Calculated properties

Q: What does rSCAN give for Ir1 Ni3 Ti2 (space group R-3m, rhombohedral) (remark: doubtful: it includes the strain energy of another functional's geometry)?
A: The enthalpy of formation is -0.46 eV/atom.

Q: What does HSE06 give for RbKZn2Sb2 (space group P-3m1)?
A: The enthalpy of formation is -0.48 eV/atom.

Task: estimate the PBEsol result for Co2 Fe1 In4 (space group I4/mmm, tetragonal) (remark: doubtful).
Answer: enthalpy of formation 0.11 eV/atom

Task: estimate the LDA result for Mg4 Se2 Sn1 Te3 (space group R3m, rhombohedral) (remark: doubtful: it includes the strain energy of another functional's geometry).
Answer: enthalpy of formation -0.85 eV/atom

Task: estimate the PBEsol result for Ge2 Hf1 (space group Cmcm, orthorhombic).
Answer: enthalpy of formation -0.56 eV/atom

Q: What does PBEsol+D3 give for Mg3 Se1 Te2 (space group I-4m2, tetragonal)?
A: The enthalpy of formation is -0.93 eV/atom.

Task: estimate the PBEsol result for In2Al2AsSb3 (space group R3m).
Answer: enthalpy of formation -0.11 eV/atom

Task: estimate the r2SCAN result for Ba2Au (space group Amm2).
Answer: enthalpy of formation -0.53 eV/atom

Task: estimate the r2SCAN result for PtAl4Si (space group R-3m).
Answer: enthalpy of formation -0.49 eV/atom

Task: estimate the PBEsol result for Cd2 Pb3 S3 Te2 (space group R3m, rhombohedral).
Answer: enthalpy of formation -0.43 eV/atom

Q: What does r2SCAN give for Hf1 N3 Ti2 (space group Immm, orthorhombic)?
A: The enthalpy of formation is -1.91 eV/atom.

Task: estimate the r2SCAN result for CsSnH (space group P21/m).
Answer: enthalpy of formation -0.29 eV/atom

Task: estimate the BEEF-vdW result for Ge3 S2 Sn2 Te3 (space group Cm, monoclinic) (remark: doubtful: it relaxed to a cell whose proportions differ from the given one's by over 8%).
Answer: enthalpy of formation -0.23 eV/atom

Q: What does SG4 give for Al2 Ba1 Ir1 Rh1 (space group I-4m2, tetragonal)?
A: The enthalpy of formation is -0.54 eV/atom.

Q: What does optB86b-vdW give for Cu1 P1 Pd1 (space group P4/nmm, tetragonal) (remark: doubtful: it includes the strain energy of another functional's geometry)?
A: The enthalpy of formation is -0.16 eV/atom.

Task: estimate the WC result for Ba3Zn3SbAs2H3 (space group R3).
Answer: enthalpy of formation -0.79 eV/atom

Task: estimate the mBEEF result for In1 Mg1 S4 Sc1 (space group Imma, orthorhombic).
Answer: enthalpy of formation -1.48 eV/atom

Task: estimate the PET-OMat-S (machine-learned potential) result for ScPt2In (space group P63/mmc).
Answer: enthalpy of formation -0.88 eV/atom

Q: What does PET-MAD-S 1.6+D3(BJ) (machine-learned potential) give for Mg1 S4 Te1 Zn4 (space group R3m, rhombohedral)?
A: The enthalpy of formation is -1.04 eV/atom.

Q: What does LDA give for Br5 Ca1 Cl1 Re1 (space group P1, triclinic) (remark: not the ground state; doubtful: it includes the strain energy of another functional's geometry)?
A: The enthalpy of formation is -1.23 eV/atom.

Q: What does HSE06 give for Al7 Ga1 S14 Sr2 (space group P1, triclinic)?
A: The enthalpy of formation is -1.38 eV/atom.

Task: estimate the PBEsol result for Mg1 Pb2 S3 (space group P-3m1, trigonal).
Answer: enthalpy of formation -0.81 eV/atom

Task: estimate the r2SCAN result for HfCuSn (space group P4/nmm).
Answer: enthalpy of formation -0.23 eV/atom

Task: estimate the SevenNet-l3i5 (machine-learned potential) result for Ba2GeO4 (space group Fddd).
Answer: enthalpy of formation -2.45 eV/atom